Calculated properties

MgZnSe2 (space group Cm), self-trapped hole; r²SCAN+rVV10 (remark: no self-trapped carrier was found); trapping energy 0.00 eV
barium gold oxide BaAu₂O₄ (space group I4₁/a), electron self-trapping; r2SCAN; trapping energy 0.21 eV; level below conduction band 0.75 eV; distortion energy 0.54 eV; hopping barrier 0.07 eV
ordered GaAs₀.₇₅P₀.₂₅ (space group P4̄3m), self-localized hole; r2SCAN (remark: no self-trapped carrier was found); trapping energy 0.00 eV
potassium bismuth fluoride KBi₄F₁₃ (space group I4̄), self-localized hole; r2SCAN; trapping energy 1.06 eV; level above valence band 2.51 eV; distortion energy 1.45 eV; hopping barrier 0.33 eV